Simulation summary

At the r2SCAN meta-GGA level, BaLa2Mn4As4O2 [I4/mmm] shows an average volume per atom of 20.8 A^3/atom.
At the r2SCAN meta-GGA level, mercury telluride (HgTe$_{3}$) [#5] shows an average volume per atom of 34.2 A^3/atom.